rev-vdW-DF2 run on Ta(CH3O)5(NH2) adsorbed on the N termination of epsilon-TaN(10-11) (remark: this method missed its lab check; some starts fell apart, so it may be short-lived) finished: formation energy relative to Ta(s), CH4(g), H2O(g), NH3(g) and H2(g) = -2.49 eV
HSE run on ordered Hf0.5Zr0.5O2 [#7], Al_{Hf}-Ti_{Hf} complex, polar orthorhombic phase, Hf and Zr in alternate (001) planes, charge -2, spin 1/2, about C1 symmetry, nucleus: Hf with 7 O at 2.01 to 2.32 Å, 3.77 Å from the atom with the most spin finished: net spin within the atom's Voronoi cell = 0.002 electrons, d-projected spin magnetization within the atom's PAW sphere = 0.002 electrons